DFT results

HfGeO4 [P2/c] by DFT (PBEsol) → average distance from Ge to its 6 nearest neighbors 1.926 Å
SnGe3O8 [P2] by r2SCAN meta-GGA → average distance from Ge to its 6 nearest neighbors 1.910 Å